| formula | space group | method | result |
|---|---|---|---|
| cubic MgNbIrZn | F-43m | HSE | theoretical minimum direct band gap 1.64 eV; theoretical electronic band gap E_g with SOC included 1.24 eV |
| orthorhombic KB4CN3 | Pmm2 | HSE | theoretical minimum direct band gap 2.86 eV |